AgAuZnSiS<sub>4</sub> (I-4); DFT-PBEsol; effective mass of electrons: 0.15 m_e